Task: estimate the PBEsol result for NaTlFe₂S₄ [#8] (remark: not the ground state; doubtful).
Answer: theoretical band gap 0.0 eV